Computed values

## cubic Y2O3 in Ia-3, Si on Y's site, charge 0, spin 1/2, on the Y site with 6 O at a mean 2.28 Å, about C1 symmetry, nucleus: O with 4 Y at 2.21 to 2.30 Å, 4.17 Å from the atom with the most spin
DFT-HSE06 results
remark: this charge is never the stable one
¹⁷O HFC principal value Aii (lowest in magnitude): -11.1 MHz
¹⁷O principal hyperfine coupling constant (middle by magnitude): -11.5 MHz
¹⁷O principal hyperfine coupling constant (largest in magnitude): -18.7 MHz
core spin-polarisation contribution to A_iso(¹⁷O): 1.45 MHz

## reaction Ir(C2H4)2(acac)* → Ir(C2H4)(acac)* + C2H4* on Ir(100), acac: acetylacetonate
r²SCAN+rVV10//rev-vdW-DF2 results
remark: the same calculation in rev-vdW-DF2 missed its lab check; it probably has a faster way to split
intrinsic activation energy of the surface step, from the adsorbed reactant: 0.19 eV
saddle-point energy with respect to the gaseous reactant: -4.09 eV

## amorphous multicomponent oxide with In, Ga and Zn cations in a mole ratio of 3:2:1, O atom (of a hydroxyl; neighbours Ga at 1.99 Å (which has 5 O), In at 2.25 Å (6 O), In at 2.28 Å (6 O); H at 1.008 Å; 1.01 Å from the defect) at interstitial H (charge +1; as a hydroxyl; nearest metals In at 2.6 Å, In at 2.6 Å, Ga at 2.6 Å, Ga at 2.7 Å and In at 3.0 Å)
LAK on r²SCAN geometries results
remark: such values missed their lab check; a learned potential made the glass
C_Q(¹⁷O): -4.48 MHz
quadrupolar asymmetry parameter ηQ: 0.65

## hexagonal GaN, complex formed by calcium incorporated on the gallium sublattice and a nitrogen vacancy, in its lowest form at each charge
DFT-HSE06 results
remark: not checked against measurements
formation energy change ΔE_form at the VBM for defect charge +2 and a -1.5% hydrostatic change in cell volume: 270 meV
formation energy change ΔE_form at the VBM for defect charge +2 and a +1.5% hydrostatic change in cell volume: -276 meV
ΔE_form (-2% biaxial strain, (001) plane, q = +2, EF at VBM): 704 meV
ΔE_form (+2% biaxial strain, (001) plane, q = +2, EF at VBM): -538 meV
ΔE_form (-1% strain, uniaxial stress ∥ [100], q = +2, EF at VBM, most stable orientation): 194 meV
ΔE_form (+1% strain, uniaxial stress ∥ [100], q = +2, EF at VBM, most stable orientation): -73 meV

## initially clean InP(110) after adsorption of 1.4 N atoms per nm², 1.47 nm² cell
RPBE//r²SCAN+rVV10 results
remark: a rebuilt layer, which a real surface needn't reach; r2SCAN+rVV10 missed its lab check on level shifts; this coverage is unstable against its neighbours, or a lower structure was missed
vacuum level shift relative to the unmodified surface, referenced to the electrostatic potential deep in the slab: 0.29 eV

## gas-phase dissociative electron attachment e⁻ + NbF5(NMe3) → NbF5⁻ + NMe3
B2GP-PLYP-D3(BJ)//ωB97X-D3(BJ) results
remark: not checked against measurements
minimum energy thermochemically required for the reaction at 0 K: -0.46 eV

## O vacancy defect near the interface of an amorphous Al2O3 film with a β-Ga2O3(-201) substrate, 1.4 Å into the amorphous Al2O3 from interface 1, at a site bonded to 3 Al
TASK results
remark: one site in one model; a metastable level in HSE06; a lower structure may be missing; the same calculation in HSE06 missed its lab check
(+2/+1) defect level above EV of β-Ga2O3: 3.59 eV

## H_i in the interfacial region of GeO2 on Ge(001), 2.5 Å into the Ge from interface 2, bonded to 1 O at charge +1, bonded to 1 Ge at charge -1
DFT-r2SCAN results
remark: one site in one model; includes a wider rearrangement of the stack; not converged with the cell's size; its depth differs with its charge; the same calculation in HSE06 missed its lab check
defect effective U parameter centered on charge state 0: -0.23 eV